With DFT (r2SCAN), we obtain for the neutral Ta vacancy ($\mathrm{V_{Ta}}$) in Ta-Fe-Co compound TaFeCo$_4$ in F$\bar{4}$3m (24-atom host supercell, chemical potentials taken from the elemental phases) a formation energy of 3.11 eV.
Calculations on a neutral Rh vacancy in CaRh2GaGe in I4mm (25-atom cell, from the pure elements) with DFT-PBEsol yield a formation energy of 2.00 eV.
With MACE-MPA-0 (machine-learned potential), we obtain for a neutral Ir vacancy in RuIr3O8 in R-3 (24-atom cell, from the pure elements) a formation energy of 2.16 eV.
With hybrid DFT (HSE06), we obtain for a neutral La interstitial ($\mathrm{La_{i}}$) in lanthanum indium fluoride (LaInF$_6$) in Fm$\bar{3}$m (32-atom host supercell, chemical potentials taken from the elemental phases) (remark: doubtful: it includes the strain energy of another functional's geometry) a formation energy of 0.80 eV.